First-principles data

Q: What does PBEsol give for orthorhombic CaPtGe (Imm2) (remark: without LO-TO splitting)?
A: The maximum zone-center phonon frequency (no LO-TO splitting) is 234 1/cm.